| Crystal | Case | Method | Remark | Result |
|---|---|---|---|---|
| substitutional F on the O site in amorphous In-Zn-O (In:Zn = 2:1) | at an O site originally bonded to Zn at 1.89 Å, Zn at 1.98 Å, In at 2.15 Å, In at 2.18 Å, Fermi level at the conduction band minimum, against ½F2 and ½O2 | DD-PBE0 | a learned potential made the glass; not checked against measurements; one site in one model; includes a lasting rearrangement of the glass | formation energy in charge state +1 -1.23 eV |
| V_O near the SiO2/Al0.25Ga0.75N interface on the polar faces of Al0.25Ga0.75N | 4.4 Å into the amorphous SiO2 from interface 1, the metal face, (0001), of Al0.25Ga0.75N against SiO2, at a site bonded to 2 Si, Fermi level at the VBM of Al0.25Ga0.75N, against O2 molecules | r²SCAN | one site in one model; includes a wider rearrangement of the stack; not converged with the cell's size; not checked against measurements | defect formation energy in charge state +2 1.12 eV; defect formation energy in charge state +1 2.92 eV |